DFT results

Q: What does r²SCAN give for Ba1 Bi2 O5 (space group Cmcm, orthorhombic) (remark: has imaginary modes; without LO-TO splitting)?
A: The highest Γ-point phonon frequency is 504 cm-1.

Q: What does r²SCAN give for La2ZnO4 (space group Pnma) (remark: without LO-TO splitting)?
A: The highest Γ-point phonon frequency is 662 cm-1.